Simulation summary

At the r²SCAN level, GaSrNaO$_3$ (space group Cc) shows a ΔE$_f$ of -2.3 eV atom⁻¹.
According to r²SCAN, Ba$_2$S (space group P-3m1) has a shear modulus G of 6 GPa and an E of 17 GPa.
At the r²SCAN level, WSi$_2$N$_4$ (space group P6$_3$/mmc) shows a shear modulus G of 83 GPa and an E of 199 GPa.
According to r²SCAN, NiZr2Te4 (space group P-3m1) has a ρ$_{calc}$ of 6.71 g/cc, a ΔE vs. competing phases of 56 meV/atom, an atomisation energy per atom of 4.45 eV atom⁻¹ and a D(E$_F$) of 0.19 per eV per atom.
At the r2SCAN+rVV10 level, Zn$_3$SrO$_4$ (space group Cmc2$_1$) shows a shear modulus G of 39 GPa and an E of 107 GPa.
According to HSE06, Nd3GdAl4O12 (space group Pm) (remark: 4f levels left out) has a computed band gap E$_g$ of 5.6 eV.
According to r2SCAN+rVV10, Ag$_4$SbTe (space group R3m) has a ρ$_{calc}$ of 8.23 g/cc, a ΔE vs. competing phases of 93 meV/atom, an atomisation energy per atom of 2.94 eV atom⁻¹ and a D(E$_F$) of 0.30 per eV per atom.
According to derived from HSE06, and from the study of doping limits (r2SCAN+rVV10, against HSE06's band edges), Al$_5$BeMg$_9$Cu$_4$LiTe$_{20}$ (space group P1) has a separation of the n-type and p-type Fermi-level pinning energies of 0.66 eV.
According to r²SCAN, Ti$_4$CsO$_8$ (space group C2/m) has a ρ$_{calc}$ of 3.82 g/cc, a ΔE vs. competing phases of -8 meV/atom, an atomisation energy per atom of 6.42 eV atom⁻¹ and a D(E$_F$) of 0.33 per eV per atom.
At the HSE06 level, Sn$_{15}$MoGe$_8$Si$_7$As (space group P1) shows a computed band gap E$_g$ of 0.2 eV.
At the r²SCAN level, the (201) surface of ScNb2Os4Al (space group P4/mmm) shows a work function of 4.0 eV.
According to HSE06, BaGeN$_2$ (space group C2/c) has a computed minimum direct band gap of 2.98 eV and a computed SOC-corrected band gap of 2.68 eV.
According to HSEsol, KBaScMoO6 (space group F-43m) has a mean atomic volume of 13 A^3/atom.
At the r²SCAN level, a neutral missing O atom in Ta$_7$Mn$_3$O$_{20}$ (space group Cmmm) shows a vacancy-induced Δμ$_{tot}$ of 1.86 Bohr magnetons.
At the r2SCAN+rVV10 level, SnRh$_2$Te (space group P2$_1$/c) shows a ΔE$_f$ of -0.4 eV atom⁻¹.
At the r²SCAN level, a (1 0 0)-oriented Pd$_3$AsSe$_2$S$_3$ surface (space group P2$_1$2$_1$2$_1$) (remark: on (100), S next to Pd, H to S) shows a dissociation barrier of adsorbed H$_2$S (r2SCAN) of 0.32 eV, a r2SCAN saddle-point energy for H$_2$S dissociation of -0.56 eV and a final-state energy for H$_2$S dissociation onto adjacent sites (r2SCAN) of -0.58 eV.
According to r²SCAN, MgBeSc2O5 (space group Pbam) has a ρ$_{calc}$ of 3.52 g/cc, a ΔE vs. competing phases of 54 meV/atom and an atomisation energy per atom of 6.50 eV atom⁻¹.
At the r²SCAN level, Ir2Si2Sm (001) (space group I4/mmm, No. 139) shows a surface energy per unit area of 1.6 J m-2.
According to a fit to the RPA's screening (on r2SCAN's bands), Cd3I5 (space group P3m1) has a screening parameter μ of 1.17 Å⁻¹.
According to r²SCAN, BaTi15C12O6 (space group P63/mcm) has a computed band gap E$_g$ of 0.0 eV.
At the r2SCANh level, Cu8Cd15BeIn8S32 (space group P-4) shows a ρ$_{calc}$ of 4.73 g/cc and a ΔE vs. competing phases of 15 meV/atom.
According to r2SCAN+rVV10, a (1 1 0)-oriented PtBa$_2$H$_4$ surface (space group Pnma) has a surface energy per unit area of 0.7 J m-2.
According to HSE06, kesterite ZnCu$_2$SiS$_4$ (space group I-4) has a ΔE$_f$ of -0.7 eV atom⁻¹.
At the r2SCAN+rVV10 level, a (1 0 -1)-oriented Al$_2$Tb$_2$CaGeTe$_8$ surface (space group P2$_1$/m) shows a surface energy per unit area of 0.4 J m-2.